formula & symmetry & case & functional & result & measured \\
\hline
Li4MnCo3O8 & P2/m & - & GGA-PBE & length of lattice vector a 4.950 Å; b-axis length 5.778 Å; c-axis length 5.039 Å; ρ 4.720 g/cm³; average nearest-neighbor distance ⟨dNN⟩ 1.977 Å; lattice angle β of the conventional cell 108.9 deg & - \\
lanthanum aluminum oxide & No. 140 & uniaxial strain ∥ [001]: +1% & GGA-PBE & length of lattice vector a 5.381 Å; c-axis length 7.761 Å; ρ 6.323 g/cm³; average nearest-neighbor distance ⟨dNN⟩ 2.048 Å; min. O–1NN distance 1.921 Å; d_max from O to its first coordination shell 1.940 Å & unstrained LaAlO3 (pseudocubic perovskite, R-3c): density = 6.51 g/cm³ (single crystal, 298 K) \\